Calculated properties

Q: What does TASK give for the V_N + 2H defect close to the Si3N4/Si(001) interface (0.3 angstroms inside the Si3N4 (amorphous) from interface 1) (remark: one site in one model; shallow levels aren't counted)?
A: The stable charge state at the Si VBM is 1 e and the equilibrium defect charge for the Fermi level at EC of Si is -1 e.

Q: What does HISS give for interstitial H in the HfO2/Si(001) interface region (lower Si(001)/a-HfO2 interface 2, 0.6 Å into the HfO2, coordinated to 1 O at q = +1, to 1 Si at q = -1) (remark: one site in one model; shallow levels aren't counted)?
A: The stable charge state at the Si VBM is 1 e and the equilibrium defect charge for the Fermi level at EC of Si is -1 e.

Q: What does r2SCAN give for an O vacancy with added F near the interface of Si4O5N2 on Si(001) (1.5 Å into the amorphous Si4O5N2 from interface 1) (remark: one site in one model; shallow levels aren't counted; the passivant doesn't stay bonded at the defect)?
A: The stable charge state at the Si VBM is 1 e and the equilibrium defect charge for the Fermi level at EC of Si is -1 e.

Task: estimate the TASK result for an interfacial Si vacancy (V_Si) at SiO2/Si(001), model 3 (site with 4 bonded Si neighbours, 7.6 Å into Si from interface 1) (remark: one site in one model; shallow levels aren't counted).
Answer: stable charge state at the Si VBM 0.00 e and equilibrium defect charge for the Fermi level at EC of Si -2 e

Task: estimate the r2SCAN result for a Si vacancy with added H near the interface of HfSiO4 on Si(001) (3.1 Å into the Si from interface 1, the upper (001) face of Si against HfSiO4) (remark: one site in one model; shallow levels aren't counted; includes a wider rearrangement of the stack; its depth differs with its charge).
Answer: stable charge state at the Si VBM 1 e and equilibrium defect charge for the Fermi level at EC of Si -1 e